DFT results

Task: estimate the transition-state theory on ωB97M-V//r²SCAN+rVV10 result for bis(cyclopentadienyl)ruthenium adsorbed on amorphous SiO2 with 4.1 Si-CH3 per nm² (1.45 nm² cell) (remark: not checked against measurements; one patch of a glass that a learned potential made; the slab may have a lower form).
Answer: Arrhenius activation energy of molecular desorption at 250 °C 0.50 eV, log10 of the rate coefficient for molecular desorption in s⁻¹ at 150 °C 10.2, log10 of the rate coefficient for molecular desorption in s⁻¹ at 250 °C 11.4, log10 of the rate coefficient for molecular desorption in s⁻¹ at 350 °C 12.2 and log10 of the rate coefficient for molecular desorption in s⁻¹ at 450 °C 12.7

Q: What does transition-state theory on optB88-vdW//r²SCAN+rVV10 give for bis(ethylcyclopentadienyl)ruthenium adsorbed on a full inhibitor layer of (dimethylamino)trimethylsilane (bound by SiMe3(NMe2) + H* → SiC3H9* + C2H7N; 3.1 per nm²), less one molecule per cell, on monoclinic HfO2(-111) hydroxylated to 2.3 OH/nm² at terminal sites and 2.3 OH/nm² at bridging sites (1.31 nm² cell) (remark: not checked against measurements; the reference layer relaxed to a lower form; with estimated vibrations)?
A: The Arrhenius activation energy of molecular desorption at 250 °C is 0.72 eV, the log10 of the rate coefficient for molecular desorption in s⁻¹ at 150 °C is 9.7, the log10 of the rate coefficient for molecular desorption in s⁻¹ at 250 °C is 11.3 and the log10 of the rate coefficient for molecular desorption in s⁻¹ at 350 °C is 12.4.

Task: estimate the transition-state theory on r²SCAN+rVV10 result for bis(acetylacetonato)dicarbonylruthenium adsorbed on a full inhibitor layer of bis(dimethylamino)dimethylsilane (bound by SiMe2(NMe2)2 → SiC6H17N2* + ½ H2; 1.9 per nm²) on bare (0001) face of ruthenium (1.57 nm² cell) (remark: not checked against measurements; with estimated vibrations).
Answer: Arrhenius activation energy of molecular desorption at 250 °C 0.66 eV, base-10 logarithm of the Arrhenius A factor for non-dissociative desorption in s⁻¹ at 250 °C 18.7, log10 of the rate coefficient for molecular desorption in s⁻¹ at 150 °C 10.8 and log10 of the rate coefficient for molecular desorption in s⁻¹ at 250 °C 12.3

Task: estimate the transition-state theory on r²SCAN+rVV10 result for tricarbonyl(trimethylenemethane)ruthenium adsorbed on a full inhibitor layer of 1,3-diisopropylimidazol-2-ylidene (bound by IiPr → C9H15N2* + ½ H2; 1.7 per nm²), less one molecule per cell, on clean TiN(100) surface (1.78 nm² cell) (remark: not checked against measurements; with estimated vibrations).
Answer: Arrhenius activation energy of molecular desorption at 250 °C 1.44 eV, base-10 logarithm of the Arrhenius A factor for non-dissociative desorption in s⁻¹ at 250 °C 19.7, log10 of the rate coefficient for molecular desorption in s⁻¹ at 150 °C 2.5, log10 of the rate coefficient for molecular desorption in s⁻¹ at 250 °C 5.8 and log10 of the rate coefficient for molecular desorption in s⁻¹ at 350 °C 8.0

Q: What does transition-state theory on rev-vdW-DF2//r²SCAN+rVV10 give for tris(methylcyclopentadienyl)yttrium adsorbed on a full inhibitor layer of (dimethylamino)trimethylsilane (bound by SiMe3(NMe2) → SiC5H14N* + ½ H2; 2.0 per nm²), less one molecule per cell, on bare (110) face of tungsten (1.48 nm² cell) (remark: not checked against measurements; with estimated vibrations)?
A: The Arrhenius activation energy of molecular desorption at 250 °C is 2.40 eV, the log10 of the rate coefficient for molecular desorption in s⁻¹ at 150 °C is -8.8, the log10 of the rate coefficient for molecular desorption in s⁻¹ at 250 °C is -3.3 and the log10 of the rate coefficient for molecular desorption in s⁻¹ at 350 °C is 0.4.

Task: estimate the transition-state theory on r²SCAN+rVV10 result for MoO2Cl2 adsorbed on a full inhibitor layer of bis(dimethylamino)dimethylsilane (bound by SiMe2(NMe2)2 + H* → SiC4H12N* + C2H7N; 2.0 per nm²), less one molecule per cell, on amorphous MoO3 with 4.1 OH/nm² (model of the native oxide on Mo) (1.46 nm² cell) (remark: not checked against measurements; one patch of a glass that a learned potential made; with estimated vibrations).
Answer: Arrhenius activation energy of molecular desorption at 400 °C 0.61 eV, base-10 logarithm of the Arrhenius A factor for non-dissociative desorption in s⁻¹ at 400 °C 16.4, log10 of the rate coefficient for molecular desorption in s⁻¹ at 250 °C 10.5, log10 of the rate coefficient for molecular desorption in s⁻¹ at 400 °C 11.8 and log10 of the rate coefficient for molecular desorption in s⁻¹ at 550 °C 12.7